First-principles data

[r2SCAN] Ti2RhAl2 intermetallic (space group R3m): N(E) within ~0.2 eV of E_F = 0.808 states/eV per atom
[MACE-MPA-0 (machine-learned potential)] ZrVN2 (zirconium vanadium nitride) (space group P3m1), (0001) biaxial strain, ε = -1%: V/N = 10.4 Å³ per atom
[HSE06] Ga3Al2P4As (space group R3m), +0.5% biaxial strain in the (0001) plane: V/N = 21.0 Å³ per atom
[r2SCAN] Ba4Hf3O10 (barium hafnium oxide) (space group I4/mmm), under uniaxial strain of -3% in the [001] direction (remark: doubtful: two programs disagree under PBEsol): strain energy per atom = 11.19 meV/atom
[r2SCAN] H2 S1 Sr2 (space group P-3m1), +4.5% shear, axes [1-100] and [0001]: strong-absorption onset (α = 10 μm⁻¹) = 3.612 eV, spectral reflectance at 589 nm = 12.48 %, RI at 589 nm = 2.092, absorption index k at 589 nm = 0.000, RI at 193 nm = 2.168, absorption index k at 193 nm = 1.170
[PBEsol] Tl2MnSiSe4 (space group I-42m): hole effective mass (harmonic mean over directions) = 1.230 m₀, arithmetic mean of the Voigt and Reuss shear moduli = 13.27 GPa, Young's modulus (Voigt–Reuss–Hill average) = 34.96 GPa, maximum site-projected spin moment = 4.199 μ_B, isotropic Poisson ratio (VRH) = 0.318, polycrystalline longitudinal elastic wave velocity v_l = 2.726 km s⁻¹
[TASK] F1 Nb2 O7 Sb1 (space group Cmmm), (001) biaxial strain, ε = -3%: calculated min. direct gap = 3.551 eV
[rVV10] C24H15BiF6O8S8 (space group P-1): V/N = 11.4 Å³ per atom